{"formula": "La2NiZnO6", "sg": "#148", "xc": "r2SCAN meta-GGA", "remark": "doubtful", "reciprocal of the direction-averaged inverse hole effective mass [m0]": 1.157}
{"formula": "Cs2SiS3", "sg": "#12", "case": "+3% uniaxial strain parallel to [100]", "xc": "DFT (PBEsol)", "me* [m0]": 1.33}
{"formula": "CsRb2TcO4", "sg": "I-42m", "xc": "HSE06 hybrid DFT", "remark": "doubtful: the cells may be in different spin or electronic states, so their differences needn't come from the stated change", "calculated smallest direct gap [eV]": 2.365}
{"formula": "In2AlGa5P6As2", "sg": "#6", "xc": "r2SCAN meta-GGA", "calculated smallest direct gap [eV]": 1.262}
{"formula": "CoRhAu", "sg": "P4/nmm", "xc": "r2SCAN meta-GGA", "remark": "doubtful", "atomic volume [Å^3/atom]": 14.4}
{"formula": "TiNbC2", "sg": "#123", "xc": "LDA+SOC", "electronic DOS in a window of about ±0.2 eV centered on the Fermi energy [states/eV per atom]": 0.330, "Fermi-surface average of vF [10⁵ m/s]": 6.247}
{"formula": "Sc8Au6InSn", "sg": "#12", "xc": "r2SCAN meta-GGA", "atomic volume [Å^3/atom]": 20.2}
{"formula": "Sc5Al3", "sg": "#140", "xc": "r2SCAN meta-GGA", "formation energy from the elements [eV atom⁻¹]": -0.39}
{"formula": "Ga6Al2Se5S3", "sg": "#156", "xc": "SOGGA", "reciprocal of the direction-averaged inverse hole effective mass [m0]": 0.549}
{"formula": "In4Al2NAs5", "sg": "P3m1", "case": "at 3 GPa", "xc": "r2SCAN meta-GGA", "a [Å]": 4.028, "lattice parameter c [Å]": 19.87, "calculated density [g cm⁻³]": 5.365, "⟨dNN⟩ [Å]": 2.381, "shortest Al–neighbor distance in the first coordination shell [Å]": 1.851, "longest center-to-vertex distance in the Al coordination polyhedron [Å]": 2.448}
{"formula": "Hg2MgSTe2", "sg": "#119", "case": "(110)-plane biaxial strain: +0.5%", "xc": "PET-OMat-S (machine-learned potential)", "atomic volume [Å^3/atom]": 32.7}
{"formula": "Co5Al", "sg": "P-62m", "case": "at 4 GPa", "xc": "r2SCAN meta-GGA", "remark": "doubtful", "atomic volume [Å^3/atom]": 10.9}
{"formula": "BaZnC2O6", "sg": "#166", "xc": "MACE-MPA-0 (machine-learned potential)", "C44 [GPa]": 12.60, "polycrystalline Poisson's ratio ν (Hill average)": 0.348, "longitudinal wave speed cL in a polycrystal [km s⁻¹]": 5.101, "shear sound speed (polycrystalline) [km s⁻¹]": 2.464, "Debye characteristic temperature from elastic data [K]": 351.0}
{"formula": "Fe2Pt3Co7", "sg": "C2/m", "xc": "SOGGA", "electronic DOS in a window of about ±0.4 eV centered on the Fermi energy [states/eV per atom]": 1.073, "spin polarisation of the electronic states near the Fermi level [%]": -57.53, "largest local magnetic moment (spin contribution) [μ_B]": 2.829}
{"formula": "TaRe2Ga", "sg": "#123", "case": "lattice parameters set to TaMn2Ga values", "xc": "r2SCAN+SOC", "electronic DOS in a window of about ±0.2 eV centered on the Fermi energy [states/eV per atom]": 0.669}
{"formula": "NiIn2S4", "sg": "#82", "xc": "r2SCAN meta-GGA", "net magnetization [μB per atom]": 0.29}